DFT results

Compound; Symmetry; Case; measured; Theory; Remark; Result
monoclinic Ti5MnIr6; P2/m; (0 0 1) surface, slab thickness = 13.2 Å; -; PBEsol; not the ground state; surface formation energy 2.19 J m-2
rhombohedral AgCuF6; R-3; (10-10) surface, slab thickness = 4.5 Å; -; HSE06; -; IP 10.29 eV
trigonal ordered Sr0.25Ca0.75Zn2; P3m1; neutral Zn vacancy (site 1 of 4), 36 atoms per supercell, pure elements as reference; -; HSE06; doubtful: it includes the strain energy of another functional's geometry; ΔE_f 1.54 eV
orthorhombic La2Rh3PdGa4; C222; Ge replacing Ga (site 1 of 3), substitution level 1/12; -; PBEsol; -; "lattice parameter c 10.20 Å; mean distance between the dopant and its 4 nearest neighbours 2.485 Å; lattice volume change on a per-atom basis -0.015 %"
trigonal BaGaP2O8; P-3; Sb replacing P, substitution level 1/6; -; OFR2; doubtful: it includes the strain energy of another functional's geometry; substitution energy E_sub 4.93 eV
rhombohedral Pd2Te3; R-3m; neutral Pd vacancy, 35 atoms/cell; -; HSE06; -; electronic density of states near the Fermi level (within about 0.4 eV) 0.458 states/eV per atom
AlCl3; -; Pb replacing Al in a sheet, substitution level 1/8; -; mBEEF; -; "net spin magnetization integrated over the cell 1 μ_B; maximum local spin moment 0.248 μ_B"
BiAsSe3; -; neutral Se vacancy (next to 3 Bi) in a sheet, 45 atoms/cell; -; WC; -; electron affinity 4.68 eV
BaIr4In6; -; (001)-oriented slab, approximately 10 Å thick, indexed in the unit cell of the ordered structure; -; mBEEF; -; work function Φ 4.16 eV
triclinic Y6As2PS3; P-1; C replacing S (site 2 of 2), substitution level 1/9; -; r2SCAN; -; "lattice constant a 3.992 Å; b-axis lattice constant 7.961 Å; lattice parameter c 8.905 Å; mean distance between the dopant and its 6 nearest neighbours 2.597 Å; lattice volume change on a per-atom basis -1.085 %"
tetragonal Zr4RhGe; I422; (1 0 0) surface, slab thickness = 6.5 Å; -; PBEsol; -; calculated band gap 0.00 eV
L12 TiIr3; Pm-3m; (3 1 1) surface, slab thickness = 6.9 Å; -; HSE06; -; calculated band gap 0.00 eV
alpha-cristobalite SiO2; P41212; P replacing Si, substitution level 1/16; undoped SiO2 (phase not stated): band gap = 9.0 eV (indirect); HSE06; -; "calculated widest band gap in the vicinity of the Fermi level 7.232 eV; calculated E_gap (HOMO-LUMO) 0.000 eV"
Fe3GaSi2; P6/mmm; neutral C interstitial, 36-atom cell, from the pure elements; -; HSE06; doubtful: it includes the strain energy of another functional's geometry; ΔE_f 2.81 eV
hexagonal Ru2IrCo; P-6m2; Ni replacing Ir, with 25% nickel; -; PBEsol; doubtful; net spin magnetization integrated over the cell 3.276 μ_B
AuInBi; P3m1; neutral Bi-on-In antisite (site 3 of 3), 36-atom cell; -; r2SCAN; -; "average outward relaxation of the first-neighbor shell around the defect 0.088 Å; maximum atomic displacement in the host lattice 0.266 Å"
tetragonal NiCuZnAl; P4mm; Pb replacing Al, substitution level 1/8; -; HSE06; -; electronic density of states near the Fermi level (within about 0.4 eV) 0.260 states/eV per atom
hexagonal KTe; P63/mmc; (11-20) surface, slab thickness = 11.1 Å; -; r2SCAN; -; electron affinity 2.62 eV
antifluorite Li2S; Fm-3m; neutral S vacancy, in the sulfur-rich limit, using a cell of 48 atoms; -; LDA; doubtful: it includes the strain energy of another functional's geometry; ΔE_f 4.91 eV
tetragonal MnFeCo2Ni4; P-4m2; Li replacing Mn, substitution level 1/4; -; r2SCAN; -; substitution energy E_sub 1.03 eV
orthorhombic InGa2As3; Pmm2; neutral As-on-In antisite, 24 atoms/cell; -; r²SCAN+D4; doubtful; "net spin magnetization integrated over the cell 0.103 μ_B; maximum local spin moment 0.015 μ_B"
Ga7P2As5; Cm; neutral As-on-P antisite (site 2 of 2), 28-atom cell; -; M08-HX; -; "calculated widest band gap in the vicinity of the Fermi level 3.832 eV; calculated E_gap (HOMO-LUMO) 3.832 eV"
hexagonal YTlSeTe; P-6m2; neutral native Se interstitial, 32 atoms per supercell, pure elements as reference; -; LDA; doubtful: it includes the strain energy of another functional's geometry; ΔE_f -0.32 eV
WCr4Al; F-43m; Mn substituting for Cr, 1 in 16; -; HSE06; -; electronic density of states near the Fermi level (within about 0.4 eV) 0.427 states/eV per atom
rhombohedral Sr4SnO6; R-3c; neutral interstitial H atom, 44 atoms/cell; -; HSE06; -; "calculated widest band gap in the vicinity of the Fermi level 4.457 eV; calculated E_gap (HOMO-LUMO) 0.000 eV"
tetragonal Pb4SnSeTe4; I4mm; neutral Pb vacancy (site 4 of 4), 30 atoms per supercell, pure elements as reference; -; vdW-DF-cx; doubtful: it includes the strain energy of another functional's geometry; ΔE_f 2.32 eV
Pt2AgB; R3m; (11-20) surface, 7.6 Å film; -; HSE06; -; calculated band gap 0.00 eV
trigonal Cu2Al3; P-3m1; (11-20) surface, slab thickness = 8.2 Å; -; LDA; -; work function Φ 4.62 eV
Sr5InGa5; P-6m2; neutral Sr vacancy (14-fold site), 33-atom cell; -; HSE06; -; electronic density of states near the Fermi level (within about 0.4 eV) 0.508 states/eV per atom
trigonal ordered TaMoSe2.5Te1.5; P3m1; neutral native Ta interstitial, 36 atoms per supercell, pure elements as reference; -; MACE-MPA-0 (machine-learned potential); doubtful: it includes the strain energy of another functional's geometry; ΔE_f 2.15 eV
tetragonal BaNbNiAs2; I-4m2; Sb replacing As, substitution level 1/10; -; optPBE-vdW; doubtful: it includes the strain energy of another functional's geometry; substitution energy E_sub 0.87 eV
tetragonal TaTiRu4Rh2Al4; I4mm; -; -; MACE-MPA-0 (machine-learned potential); -; formation energy per atom -0.78 eV per atom